Relaxed structures from a DFT study of an O vacancy near the interface of amorphous HfO2 on amorphous SiO2 (model 2)

They can include metastable forms and reference structures, such as a clean host or a free molecule. Learned potentials proposed many of the starting structures, and made any amorphous part.

A reaction's end (H2Hf40O149Si35), relaxed in HSE06:
226
Lattice="11 0 0 0 11 0 0 0 24.807" pbc="T T T"
O 3.133 1.658 0.001
Hf 7.737 1.759 0.306
O 4.965 9.363 0.418
O 2.442 9.881 0.434
O 7.25 8.03 0.461
Hf 1.417 0.713 0.659
O 0.748 7.676 0.69
O 8.744 3.32 1.02
Hf 6.646 4.499 1.077
O 5.332 6.15 1.145
Hf 8.622 9.258 1.274
O 4.545 3.83 1.416
Hf 10.554 4.188 1.457
Hf 4.533 1.852 1.606
O 0.308 2.192 1.621
Hf 3.372 5.533 1.614
O 8.229 0.209 1.709
Hf 5.411 8.018 1.815
O 3.388 7.739 1.944
O 6.533 2.281 1.969
O 1.569 4.477 2.133
Hf 1.57 8.684 2.143
O 0.674 10.641 2.218
O 9.882 8.505 2.496
O 2.764 1.23 2.575
O 7.392 5.231 2.675
O 6.832 9.204 2.822
O 5.13 0.319 2.89
O 10.265 5.466 2.978
Hf 7.08 0.339 3.361
Hf 0.682 1.366 3.52
O 1.159 7.228 3.548
O 3.266 5.642 3.655
O 5.427 7.18 3.9
Hf 1.266 5.147 3.999
Hf 10.129 7.289 4.018
O 2.312 9.625 4.15
Hf 3.636 0.18 4.298
O 0.018 3.167 4.339
Hf 7.193 5.495 4.562
O 7.548 1.751 4.688
O 10.221 0.734 4.767
O 8.254 7.266 4.792
O 7.921 10.109 4.888
O 2 1.307 5.029
O 5.508 4.411 5.008
Hf 6.491 8.574 4.986
O 4.469 1.879 5.069
O 5.012 9.984 5.223
O 10.75 8.867 5.252
O 8.104 4.027 5.432
Hf 4.259 5.993 5.403
O 10.989 5.957 5.467
Hf 9.457 2.555 5.644
O 2.427 4.513 5.627
Hf 6.189 2.658 5.966
Hf 1.683 8.96 5.952
O 6.273 6.653 6.127
Hf 9.491 10.331 6.121
Hf 2.918 2.716 6.209
O 3.064 7.482 6.193
O 2.865 10.408 6.841
O 6.402 8.916 7.01
O 6.054 0.901 7.056
O 8.924 1.047 7.077
O 10.068 3.739 7.191
O 4.539 3.122 7.263
Hf 0.087 5.518 7.363
O 0.365 10.125 7.437
O 9.004 8.873 7.541
Hf 4.919 10.225 7.504
O 4.385 5.672 7.622
Hf 7.503 7.33 7.747
O 1.002 7.503 7.718
O 1.853 2.152 7.774
O 7.145 3.247 7.774
O 9.345 6.315 7.974
O 1.858 5.003 8.232
Hf 2.988 6.841 8.32
Hf 1.76 0.199 8.63
Hf 7.302 1.237 8.736
O 3.962 8.625 8.745
Hf 5.335 4.118 8.822
O 6.987 5.522 8.802
Hf 10.582 8.616 8.766
Hf 8.724 4.289 8.897
O 3.632 0.51 9.131
O 6.125 10.545 9.095
Hf 1.508 3.396 9.48
O 10.727 4.587 9.463
O 7.193 8.046 9.511
O 8.87 2.403 9.627
O 5.875 2.331 9.736
O 0.6 1.522 9.796
O 1.652 9.492 9.945
O 3.492 3.39 10.044
O 10.238 10.014 10.199
O 8.046 0.148 10.397
O 2.93 6.765 10.374
O 10.734 7.411 10.399
O 5.157 5.313 10.473
O 8.653 5.369 10.74
Hf 9.864 0.98 10.833
Hf 3.507 8.73 10.786
Hf 6.585 9.59 10.795
Hf 4.41 1.368 10.876
Hf 6.813 6.453 10.912
O 1.494 4.505 11.229
O 5.323 7.956 11.216
O 4.649 10.336 11.232
Hf 10.627 5.416 11.353
Hf 3.466 5.026 11.613
Hf 0.246 8.959 11.736
O 7.891 8.068 11.829
O 10.019 3.403 11.946
O 2.774 1.459 12.051
O 0.348 0.324 12.232
O 5.97 1.283 12.166
O 2.144 9.046 12.601
O 8.677 1.364 12.697
O 4.75 3.922 12.745
O 0.336 6.955 12.735
O 6.505 5.885 12.789
O 7.267 10.159 12.882
O 7.484 3.54 13.012
Si 7.148 0.791 13.064
Si 1.63 0.941 13.071
Si 8.966 2.974 13.073
O 9.812 9.299 13.056
O 2.798 6.036 13.235
Si 8.29 8.855 13.158
Si 6.149 4.44 13.366
O 0.531 4.783 13.802
Si 1.329 6.221 13.832
O 1.148 2.168 14.047
Si 2.223 9.878 14.07
O 9.698 3.086 14.51
O 7.898 8.159 14.532
O 6.942 1.119 14.615
Si 0.292 3.405 14.63
O 3.651 9.412 14.676
O 6.123 4.408 14.984
O 1.063 9.402 15.142
O 1.278 6.867 15.324
O 8.316 5.815 15.686
H 10.016 0.094 15.816
O 5.93 9.996 15.795
Si 6.124 0.58 15.882
Si 8.455 7.432 15.858
O 4.638 1.229 16.024
O 9.973 7.901 16.041
Si 4.556 9.16 15.979
O 0.681 3.785 16.139
Si 0.566 8.139 16.059
Si 7.115 4.821 16.175
O 5.01 7.633 16.202
H 9.649 0.343 16.415
O 7.705 3.516 16.914
O 2.671 2.497 17.107
O 7.504 7.842 17.109
O 6.963 1 17.19
O 6.221 5.581 17.28
O 3.759 9.615 17.301
Si 4.12 1.906 17.415
Si 6.039 7.162 17.372
Si 1.355 3.318 17.513
O 0.913 8.342 17.634
Si 6.869 2.489 17.83
O 5.297 2.921 17.872
O 0.212 2.493 18.328
O 1.856 4.502 18.511
O 3.963 0.845 18.62
O 5.441 7.507 18.801
Si 3.578 10.294 18.752
Si 0.816 9.096 19.082
O 2.059 10.103 19.199
O 10.525 10.064 19.241
O 7.491 2.393 19.287
O 9.642 4.278 19.576
Si 10.617 2.979 19.757
O 4.512 9.656 19.89
Si 2.046 4.402 20.128
Si 5.168 8.228 20.2
O 8.155 10.917 20.152
Si 8.162 1.498 20.432
O 0.812 8.09 20.354
O 9.749 1.854 20.496
O 3.507 3.859 20.538
O 7.854 6.178 20.465
O 9.025 8.457 20.457
Si 9.458 9.994 20.453
O 0.901 3.374 20.668
Si 9.073 5.164 20.809
O 1.839 5.826 20.802
O 6.532 8.464 20.999
O 4.25 7.28 21.119
Si 7.887 7.633 21.198
O 10.281 6.085 21.289
Si 0.701 6.821 21.351
O 5.95 4.115 21.617
O 7.35 1.891 21.764
Si 4.372 3.944 21.897
O 10.04 10.353 21.912
O 8.549 4.195 21.995
Si 7.194 3.398 22.359
O 4.215 2.47 22.611
O 3.927 5.274 22.729
Si 4.297 6.877 22.688
O 8.201 7.516 22.785
O 0.919 7.105 22.917
O 3.894 10.737 23.19
O 5.772 6.981 23.302
O 3.473 8.078 23.439
Si 9.986 10.806 23.457
Si 4.244 1.249 23.654
O 0.401 0.471 23.849
O 8.838 0.898 23.767
O 6.892 3.244 23.942
Si 7.229 7.008 23.973
Si 3.696 9.468 24.254
Si 0.971 6.487 24.43
O 9.64 9.587 24.472
O 7.643 5.611 24.582
O 5.535 1.194 24.667
O 10.889 5.292 24.699
O 2.424 5.857 24.749

A reaction's end (H2Hf40O149Si35), relaxed in HSE06:
226
Lattice="11 0 0 0 11 0 0 0 24.807" pbc="T T T"
O 3.126 1.664 -0.002
Hf 7.723 1.774 0.287
O 4.962 9.385 0.44
O 2.433 9.889 0.433
O 7.239 8.024 0.491
Hf 1.412 0.726 0.67
O 0.755 7.67 0.669
O 8.725 3.326 1.028
Hf 6.639 4.489 1.113
O 5.327 6.151 1.167
Hf 8.613 9.278 1.259
O 4.529 3.833 1.436
Hf 10.538 4.196 1.463
Hf 4.521 1.856 1.605
O 0.294 2.204 1.628
Hf 3.367 5.538 1.629
O 8.214 0.223 1.698
Hf 5.401 8.026 1.829
O 3.375 7.747 1.944
O 6.521 2.297 1.96
O 1.552 4.49 2.144
Hf 1.554 8.69 2.131
O 0.658 10.649 2.218
O 9.875 8.521 2.478
O 2.749 1.235 2.572
O 7.372 5.231 2.704
O 6.818 9.225 2.83
O 5.121 0.342 2.905
O 10.245 5.487 2.976
Hf 7.073 0.361 3.357
Hf 0.655 1.377 3.525
O 1.137 7.246 3.543
O 3.244 5.664 3.668
O 5.406 7.204 3.907
Hf 1.243 5.169 4.002
Hf 10.108 7.314 4.012
O 2.29 9.643 4.153
Hf 3.613 0.2 4.303
O 10.992 3.182 4.338
Hf 7.176 5.518 4.586
O 7.525 1.78 4.685
O 10.198 0.75 4.777
O 8.235 7.292 4.797
O 7.902 10.136 4.893
O 1.976 1.33 5.027
O 5.486 4.439 5.017
Hf 6.472 8.6 4.987
O 4.441 1.906 5.066
O 4.982 9.996 5.231
O 10.727 8.892 5.253
Hf 4.234 6.019 5.413
O 8.087 4.05 5.452
O 10.963 5.986 5.464
O 2.397 4.538 5.635
Hf 9.438 2.576 5.653
Hf 6.161 2.683 5.963
Hf 1.658 8.989 5.956
O 6.244 6.68 6.135
Hf 9.467 10.347 6.133
Hf 2.893 2.741 6.208
O 3.027 7.502 6.201
O 2.84 10.442 6.833
O 6.019 0.927 7.047
O 6.395 8.947 7.009
O 8.89 1.066 7.08
O 10.068 3.751 7.199
O 4.509 3.148 7.265
Hf 0.054 5.549 7.359
O 0.349 10.166 7.444
Hf 4.892 10.247 7.497
O 4.353 5.696 7.634
O 9 8.888 7.563
Hf 7.48 7.355 7.749
O 0.965 7.534 7.74
O 1.835 2.184 7.78
O 7.103 3.281 7.773
O 9.284 6.297 7.942
O 1.823 5.034 8.232
Hf 2.949 6.86 8.328
Hf 1.731 0.251 8.628
Hf 7.263 1.266 8.721
O 3.929 8.648 8.733
Hf 5.303 4.144 8.827
O 6.944 5.551 8.813
Hf 10.572 8.678 8.809
Hf 8.689 4.341 8.896
O 3.614 0.517 9.115
O 6.112 10.557 9.076
Hf 1.455 3.442 9.487
O 10.686 4.648 9.48
O 7.183 8.061 9.517
O 8.821 2.444 9.596
O 5.834 2.348 9.732
O 0.554 1.577 9.783
O 1.628 9.543 9.979
O 3.443 3.416 10.064
O 10.212 10.085 10.214
O 8 0.194 10.397
O 2.916 6.788 10.385
O 10.695 7.479 10.43
O 5.137 5.307 10.505
O 8.625 5.412 10.745
Hf 9.792 1.063 10.819
Hf 3.504 8.759 10.769
Hf 6.588 9.601 10.779
Hf 4.387 1.37 10.863
Hf 6.784 6.471 10.929
O 1.434 4.542 11.237
O 5.308 7.975 11.212
O 4.662 10.351 11.21
Hf 10.591 5.499 11.375
Hf 3.432 5.022 11.625
O 7.893 8.073 11.833
Hf 0.265 9.091 11.78
O 9.908 3.414 11.924
O 2.73 1.44 11.996
O 0.264 0.432 12.19
O 5.913 1.314 12.19
O 2.234 9.157 12.629
O 8.6 1.39 12.708
O 0.397 7.151 12.711
O 4.702 4.002 12.84
O 6.496 5.932 12.811
O 7.229 10.148 12.86
Si 1.473 1.205 12.969
Si 7.09 0.778 13.066
Si 8.878 2.998 13.078
O 7.397 3.562 13.108
O 9.782 9.37 13.065
Si 8.277 8.862 13.166
O 2.708 5.968 13.251
Si 6.103 4.526 13.452
O 1.101 2.609 13.688
O 0.205 5.031 13.713
Si 1.265 6.306 13.813
H 1.671 0.377 14.142
Si 2.624 9.479 14.213
H 3.428 10.685 14.309
O 9.636 3.119 14.51
Si 0.18 3.608 14.52
O 7.915 8.128 14.541
O 6.887 1.002 14.631
O 3.684 8.383 14.781
O 6.108 4.59 15.076
O 1.283 9.356 15.176
O 1.28 6.818 15.348
O 5.793 9.812 15.642
O 8.43 5.77 15.691
Si 5.998 0.393 15.817
Si 8.557 7.402 15.84
O 4.539 1.102 15.897
O 10.049 7.968 15.921
O 0.738 3.918 15.993
Si 4.641 8.732 16.027
Si 0.641 8.133 16.061
Si 7.237 4.758 16.211
O 5.302 7.343 16.434
O 7.686 3.292 16.731
O 2.599 2.441 16.996
O 6.803 0.803 17.157
O 7.744 7.788 17.194
Si 4.044 1.816 17.272
O 3.809 9.351 17.274
Si 1.35 3.376 17.379
O 6.619 5.439 17.546
Si 6.363 7.018 17.6
Si 6.795 2.342 17.695
O 5.234 2.83 17.706
O 0.9 8.281 17.654
O 0.126 2.626 18.148
O 3.912 0.724 18.449
O 1.923 4.498 18.411
Si 3.625 10.163 18.663
O 5.742 7.44 18.987
Si 0.836 9.048 19.093
O 7.4 2.312 19.165
O 2.128 9.987 19.181
O 10.571 10.05 19.246
O 9.57 4.34 19.513
Si 10.558 3.041 19.611
O 4.62 9.635 19.811
Si 2.052 4.384 20.036
O 8.174 10.898 20.102
Si 8.135 1.489 20.324
O 9.712 1.885 20.323
Si 5.277 8.254 20.28
O 0.808 8.066 20.374
Si 9.49 10.013 20.45
O 0.864 3.38 20.515
O 3.489 3.824 20.508
O 7.851 6.238 20.533
O 9.062 8.476 20.531
O 1.848 5.803 20.727
Si 9.053 5.185 20.8
O 4.289 7.329 21.146
O 6.574 8.549 21.174
O 10.3 6.043 21.294
Si 0.721 6.775 21.339
Si 7.922 7.677 21.294
O 5.935 4.096 21.58
O 7.359 1.891 21.678
Si 4.357 3.935 21.867
O 10.064 10.431 21.895
O 8.539 4.186 21.961
Si 7.187 3.379 22.313
O 4.2 2.469 22.6
O 3.916 5.275 22.688
Si 4.316 6.871 22.701
O 0.965 7.052 22.9
O 8.25 7.502 22.868
O 3.892 10.735 23.194
O 5.794 6.927 23.322
Si 9.985 10.85 23.448
O 3.5 8.068 23.471
Si 4.235 1.253 23.649
O 8.833 0.938 23.745
O 0.397 0.504 23.859
O 6.896 3.234 23.898
Si 7.24 6.982 24.019
Si 3.699 9.473 24.267
Si 0.986 6.466 24.425
O 9.622 9.624 24.453
O 7.661 5.593 24.636
O 5.526 1.205 24.663
O 10.895 5.281 24.698
O 2.437 5.837 24.753
